According to PBEsol, an ordered W0.5Mo0.5N(1 0 0) slab (No. 25) (10.0 Å thick film) has a vacuum work function of 4.44 eV.
At the PET-OMAD-S (machine-learned potential) level, TaNbP2 (Pc) (remark: without LO-TO splitting) shows a maximum zone-center phonon frequency (no LO-TO splitting) of 397 cm^-1.